Simulation summary

r²SCAN gives Pd3CoNaCs2Te6 (space group No. 166) a ρ of 6.03 g/cm³, an energy above the lowest-energy combination of other phases of 23 meV per atom and an E_coh per atom of 3.22 eV/atom.
r²SCAN predicts that Sc3CaO2N2 (space group No. 166) has a ρ of 4.15 g/cm³, an energy above the lowest-energy combination of other phases of 18 meV per atom, an E_coh per atom of 6.42 eV/atom and a density of states at the Fermi energy of 0.14 per eV per atom.